reaction Ru(cod)(CO)3* → Ru(cod)(CO)2* + CO* on Ru(0001) precovered with 7.5 O per nm², 1.59 nm² cell, cod: 1,5-cyclooctadiene by RPBE//rev-vdW-DF2 (remark: the barrier may be far too high, as the path may not begin at the reactant's lowest pose; the clean surface's value is doubtful) => energy of the transition state less that on the clean surface, both relative to the gas 1.69 eV
conversion of surface-bound CH3OH to surface-bound CH2OH and one H adatom on Ir(211) with acac preadsorbed at an areal density of 1.6 nm⁻², 1.82 nm² cell, acac: acetylacetonate by r²SCAN+rVV10//rev-vdW-DF2 (remark: the same calculation in rev-vdW-DF2 missed its lab check on clean surfaces' barriers; the layer has a lower arrangement that the search missed; the layer rearranges into a higher form than its reference, and a lower one may exist; the search may have missed a lower arrangement of the layer; the clean surface's cell may differ in width) => energy of the transition state less that on the clean surface, both relative to the gas 0.13 eV
SiH2Cl2* → SiH2Cl* + Cl* over Si-terminated NbSi2(10-12) in the presence of 3.9 N(CH3)2 per nm², cell cross-section 1.53 nm^2 by RPBE//rev-vdW-DF2 (remark: the barrier may be far too high, as the path may not begin at the reactant's lowest pose; the layer rearranges into a higher form than its reference, and a lower one may exist; getting through the layer probably has a higher barrier; the saddle is mainly another motion than the bond's breaking; it binds differently on the clean surface; further bonds break past the saddle) => energy of the transition state less that on the clean surface, both relative to the gas 1.29 eV
H2O* → OH* + H* step on rhodium(111) carrying 2.5 preadsorbed N,N'-dimethylacetamidinate (Me-amd) ligands per nm², 1.57 nm² cell, Me-amd: N,N'-dimethylacetamidinate by optB88-vdW//rev-vdW-DF2 (remark: the same calculation in rev-vdW-DF2 missed its lab check on clean surfaces' barriers; it binds differently on the clean surface; the clean surface's cell may differ in width) => energy of the transition state less that on the clean surface, both relative to the gas -0.14 eV
bond-breaking step SiH4* → SiH3* + H* on chlorine-precovered molybdenum (321), 7.2 Cl nm⁻², cell cross-section 1.11 nm^2 by r²SCAN+rVV10//rev-vdW-DF2 (remark: the same calculation in rev-vdW-DF2 missed its lab check on clean surfaces' barriers; the clean surface's value is doubtful) => energy of the transition state less that on the clean surface, both relative to the gas 1.43 eV